DFT results

orthorhombic CsAuThTe3 [Cmcm, orthorhombic] by r²SCAN+rVV10 => bulk modulus K 26 GPa
tetragonal CaMg2Si2 [P4/mmm, tetragonal], no spin by r2SCAN meta-GGA => bulk modulus K 59 GPa
orthorhombic Li2Rh3B2 [Pbam, orthorhombic] by DFT (PBE) => bulk modulus K 162 GPa
orthorhombic GdAg2 [Imma, orthorhombic] by r2SCAN meta-GGA => bulk modulus K 73 GPa
rock-salt CeO by r2SCAN meta-GGA => bulk modulus K 157 GPa
monoclinic MoOsIr [P2/m, monoclinic] by r2SCAN meta-GGA => bulk modulus K 361 GPa
hexagonal CoWN2 [P63/mmc, hexagonal] by r2SCAN meta-GGA => bulk modulus K 288 GPa
tetragonal GdAu2Si2 [I4/mmm, tetragonal] by DFT (PBE) => bulk modulus K 112 GPa